trigonal PtZr2Se6 (P-31m), start: r²SCAN, carriers: electrons; G0W0@r²SCAN, with spin-orbit coupling where it matters, averaged at 300 K, over all directions; G0W0 avg. electron mass m*: 1.25 m_0
ThRuP8 (P-31c), start: r²SCAN, carriers: holes; G0W0@r²SCAN, with spin-orbit coupling where it matters, averaged at 300 K, over all directions; avg. m_h* at the G0W0 level: 0.97 m_0
orthorhombic BPH6 (Pmn2_1); r²SCAN+rVV10; heat of formation: -0.09 eV/atom
orthorhombic ScZr2Pd (Cmcm); r2SCAN; heat of formation: -0.38 eV/atom
hexagonal SrPtSb (P-6m2); r²SCAN, for the best-conducting or the mean polarisation (remark: above a zero of ε1 at 0.97 eV that is too damped to count); lowest plasmon energy ħω_p (highest-conductivity or averaged polarization): 3.32 eV
Ca2Sn3O8 (R-3m), temperature: 300; HSE06; phonon thermal conductivity in the direction of highest conductivity at room temperature from HSE06 Boltzmann transport calculations: 17.31 W/mK; isotropic average of κ_l at room temperature in the absence of isotopic disorder (HSE06 Boltzmann transport calculation): 15.12 W/mK; four-phonon scattering fraction for heat-carrying phonons at room temperature (BTE, HSE06): 2.5 %; phonon mean free path at which the normalized cumulative κ_L reaches 0.5 (BTE with HSE06, T = 300 K): 67.5 nm; a-axis lattice thermal conductivity at room temperature (BTE, HSE06): 17.31 W/mK; BTE-calculated LTC along the b axis at room temperature using HSE06: 17.31 W/mK
trigonal Co5Te8 (P-3m1); r2SCAN; max. atomic moment: 1.83 Bohr magnetons; saturation magnetization: 0.11 T; absolute value of the spin polarization at E_F: 23 %; ferromagnetic stabilization energy relative to the lowest competing magnetic order: 16 meV per magnetic atom
GaNbO4 (P2/c); r2SCAN; modulus of rigidity (G): 82 GPa; Young's modulus: 219 GPa